Simulation summary

[HSE06 hybrid DFT] amorphous indium silicon oxide (In:Si = 14:1 in atomic ratio) with interstitial hydrogen, structure 2, 152 atoms per cell (remark: a learned potential made the glass; the activation energy is too high, to judge by measurements on In-Ga-Zn oxides): percolation barrier for migration, referenced to the deepest site, charge +1 = 1.27 eV
[HISS] interstitial H in amorphous In2O3 (in cells of 150 atoms), structure 6, 150 atoms per cell (remark: a learned potential made the glass; the activation energy is too high, to judge by measurements on In-Ga-Zn oxides): percolation barrier for migration, referenced to the deepest site, charge +1 = 1.52 eV
[HSE06 (relaxed in HSE06)] hydrogen interstitial in low-density a-InGaZnO4 with a density of 5.24 g cm⁻³, structure 8, 168 atoms per cell (remark: a learned potential made the glass; the activation energy is too high, to judge by measurements): percolation barrier for migration, referenced to the deepest site, charge +1 = 1.39 eV
[HSE06 hybrid DFT] an O vacancy in amorphous Ga-Zn oxide (Ga:Zn = 5:1), 174-atom sample no. 5 (remark: a learned potential made the glass; not checked against measurements; corrected for the glass's own relaxation): percolation barrier for migration, referenced to the deepest site, charge +2 = 1.40 eV
[HSE06 hybrid DFT] interstitial H in amorphous In-Ga-Zn oxide (In:Ga:Zn = 1:1:4), 156-atom sample no. 2 (remark: a learned potential made the glass; the activation energy is too high, to judge by measurements): percolation barrier for migration, referenced to the deepest site, charge +1 = 1.26 eV
[HISS] interstitial H atom in amorphous InGaSnZnO of composition In:Ga:Sn:Zn = 2:1:1:2, structure 3, 145 atoms per cell (remark: a learned potential made the glass; the activation energy is too high, to judge by measurements on In-Ga-Zn oxides): percolation barrier for migration, referenced to the deepest site, charge +1 = 1.26 eV
[HISS] amorphous tin zinc oxide (Sn:Zn = 1:2 in atomic ratio) with interstitial hydrogen, sample-averaged value (remark: a learned potential made the glass; the activation energy is too high, to judge by measurements on In-Ga-Zn oxides): percolation barrier for migration, referenced to the deepest site, charge +1 = 1.42 eV
[DD-PBE0] H at an interstitial site in amorphous In-W-Zn oxide (In:W:Zn = 3:1:2 at. ratio), structure 6, 155 atoms per cell (remark: a learned potential made the glass; the activation energy is too high, to judge by measurements on In-Ga-Zn oxides): percolation barrier for migration, referenced to the deepest site, charge +1 = 1.25 eV
[r2SCAN meta-GGA] H at an interstitial site in amorphous In-Si-Zn oxide (In:Si:Zn = 3:1:2 at. ratio), structure 5, 145 atoms per cell (remark: a learned potential made the glass; the activation energy is too high, to judge by measurements on In-Ga-Zn oxides): percolation barrier for migration, referenced to the deepest site, charge +1 = 1.29 eV